Bi₂O₃ (Pbcn, no. 60), (010) surface, d_slab = 10.4 Å by hybrid DFT (HSE06) → ionization potential (IP) 5.49 eV